Simulation summary

β-Si₃N₄(101̄0) functionalized with NH₂ at 4.5/nm² and NH at 4.5/nm², band of the antisymmetric N-C stretch of CH3 bonded to N (3 modes per cell) at the reacting site after the step N-H* + Hf(NMe2)4 → N-Hf(NMe2)3* + HNMe2, 1.3 nm² per periodic cell
functional: r²SCAN+rVV10
remark: the product may have lower forms
average length of the stretching bonds: 1.445 angstrom
longitudinal interatomic force constant (Cartesian IFC) of the bond: 20.5 eV/Å²

atomic hydrogen adsorbed on the Al-terminated (100) surface of RuAl with 1.9 preadsorbed PF₃ per nm², slab cell with a surface area of 1.07 nm²
functional: rev-vdW-DF2
net Bader charge of the adsorbate: -0.38 e
work function change upon adsorption, ΔΦ: -0.02 eV
maximum harmonic vibrational wavenumber of the adsorbate: 1776 cm^-1

W(001)/o-Hf₀.₅Zr₀.₅O₂/W(001) capacitor with an excess of 6.0 O/nm², W atom (bonded to 1 O at 2.29 Å and 11 W at 2.72 to 3.32 Å; 2.9 Å from the defect's centre; 1.4 Å into the electrode from the electrode's outer plane that the polarization points towards) at a W vacancy (in the electrode's outer plane that the polarization points towards) in a stack
functional: LAK ΔSCF on r²SCAN geometries
remark: atoms' shifts narrowly missed their lab check; one small model of the interface; the stack has a lower, rebuilt form; includes a wider rearrangement of the stack; atoms move off their sites
W 4f CLS vs. the same atom with the defect absent: 0.37 eV

gas-phase abstraction Si(CH3)3(N(CH3)2) + NH2 → Si(CH2)(CH3)2(N(CH3)2) + NH3
functional: ωB97M-V//ωB97X-D3(BJ)
ΔH_rxn at 298 K: -23.4 kJ mol⁻¹
ΔG_rxn (100 °C, 1 bar): -25.3 kJ mol⁻¹
ΔG_rxn (200 °C, 1 bar): -25.6 kJ mol⁻¹
ΔG_rxn (300 °C, 1 bar): -26.0 kJ mol⁻¹
ΔG_rxn (400 °C, 1 bar): -26.3 kJ mol⁻¹

amorphous In-Ga-Zn-O (In:Ga:Zn = 5:1:6), O atom (bonded to 1 In, 1 Ga and 2 Zn at 1.90 to 2.18 Å), undefected host, quenched structure no. 5
functional: HSE06 on r²SCAN geometries
remark: such values missed their lab check; a learned potential made the glass
C_Q (e²qQ/h) of ¹⁷O: 2.87 MHz

amorphous HfO₂ with an OH coverage of 6.7 nm⁻², etch step *Hf + *OH + HF(g) + NH3(g) → *Hf-F + H2O(g) + NH3(g) (HF turning OH into H2O, with NH3 as the proton's relay), 1.19 nm² slab cell
functional: HSE06-D3(BJ)//r²SCAN+rVV10
remark: not checked against measurements; one patch of a glass that a learned potential made; the product is barely a minimum
reaction energy from the separated reactants to the adsorbed products, before desorption: -1.52 eV

Si₄O₅N₂-on-silicon system with (001) substrate orientation, added F atom (bonded to 1 Si at 1.60 Å; 0.3 Å into the amorphous Si4O5N2 from the interface) at a Si dangling bond (backed by three Si, a model of the Pb1 centre) with added F (charge 0; 0.4 Å into the Si from the interface) in a stack
functional: HSE06 hybrid DFT
remark: one small model of the interface
ground-state IAO charge of F: -0.53 e

reaction Co(acac)2* → Co(CH3C(O)CHC(CH2)O)(acac)* + H* on Si-terminated CoSi2(111) precovered with 5.4 Cl per nm², 1.49 nm² cell, acac: acetylacetonate
functional: RPBE//rev-vdW-DF2
activation energy from the adsorbed reactant: 1.26 eV
transition-state level on the energy profile, with the gas-phase reactant as zero: 1.32 eV

monoclinic ZrO2 in P21/c, Si on Zr's site next to Ta on Zr's site, charge +1, C1 symmetry, local vibrational mode: the 2nd highest of 2, mainly a stretch of O-Si
functional: RPBE at r²SCAN's lattice
remark: its lab check passed, but had no case like this
harmonic frequency ω: 843 cm^-1

amorphous ternary oxide containing indium and zinc in a mole ratio of 1 to 1, In atom (bonded to 4 O; 3.84 Å from the defect) at an O vacancy with one H 2.0 Å away (charge -1; as H on metal; the missing O was bonded to 3 In and 1 Zn; the metals nearest to the vacant site are Zn at 1.5 Å, In at 2.0 Å, In at 2.3 Å, In at 2.8 Å and In at 3.0 Å)
functional: r2SCAN meta-GGA
remark: not checked against measurements; a learned potential made the glass; it may ionize in a larger cell; metals trap two of the electrons, and in HSE06 such forms are almost never as stable as charge +1; without the cell's charged background, about 0.2 eV higher per unit of positive charge; with the core hole its sign may differ
In 1s binding energy shift without final-state effects, relative to the In average in the defect-free film: -0.18 eV
initial-state In 1s core-level binding energy shift relative to the same atom in the defect-free structure: -0.18 eV

hexagonal BN, aluminum atom occupying a boron lattice site, μ_tot(q = 0) = 0 μB, μ_tot(q = -1) = 1 μB
functional: HSE06 hybrid DFT
remark: one charge is never the lowest (negative U); such energies were too low in their lab check
E_abs for electron photoemission to the conduction band from q = -1 (vertical): 2.26 eV
vertical emission energy for radiative hole capture at charge state -1: 3.28 eV

Si, interstitial carbon atom adjacent to a substitutional aluminum atom, spin magnetic moments of 0 and 1 μB in charge states +1 and 0, respectively, metastable in charge state +1
functional: DD-r²SCAN
remark: the same atoms are lower as another defect; one charge would lose its carrier to a band
ΔQ (+1/0): 1.20 amu^½ Å
maximum atomic displacement between charge states +1 and 0: 0.14 angstrom

reaction AlH₂(CH₃)* → AlH₂* + CH₃* on Al/Cu-terminated θ-CuAl₂(101)
functional: rev-vdW-DF2
TS Al···C distance (bond cleavage): 2.57 angstrom
imaginary frequency of the transition state (magnitude, rigid slab): 68 cm^-1
net Bader charge on the adsorbate in the activated complex: -0.30 e
ΔZPE‡ (forward): -0.04 eV

C5H4CH3(ads) layer on the Rh(100) slab, slab cell with a surface area of 1.82 nm²
functional: RPBE//rev-vdW-DF2
remark: not checked against measurements; a forced packing, past saturation
adlayer formation energy per adsorbate at 3.3/nm², with gaseous CH₄ and H₂ as reference states: 7.07 eV

SnS₂ in #164, 1T polytype, uniaxial tension along [0001], all other stress components relaxed
functional: r²SCAN+rVV10
transverse strain along [21̄1̄0] at 1% tensile strain: -0.1 %
transverse strain along [21̄1̄0] at 2.5% tensile strain: -0.1 %
transverse strain along [21̄1̄0] at 5% tensile strain: -0.2 %
transverse strain along [21̄1̄0] at 7.5% tensile strain: -0.3 %
transverse strain along [21̄1̄0] at 8.8% tensile strain: -0.3 %
transverse strain along [21̄1̄0] at 9.4% tensile strain: -0.3 %

(101̄0) surface of GaN with one F bonded to each surface Ga and one H bonded to each surface N, recoil ejection of F from the surface, 0.99 nm² slab at 0 K, outermost F launched along the outward normal, 1 bond to substrate Ga
functional: r²SCAN molecular dynamics
remark: not checked against measurements; from the kinematics of one elastic head-on hit from behind, so not a sputtering threshold
incident He ion energy E_i at which T_max reaches the recoil threshold: 10.3 eV
incident Ne ion energy E_i at which T_max reaches the recoil threshold: 5.93 eV
incident Ar ion energy E_i at which T_max reaches the recoil threshold: 6.78 eV
incident Kr ion energy E_i at which T_max reaches the recoil threshold: 9.84 eV
incident Xe ion energy E_i at which T_max reaches the recoil threshold: 13.4 eV
threshold incident electron energy E_th for knock-on ejection: 49.0 keV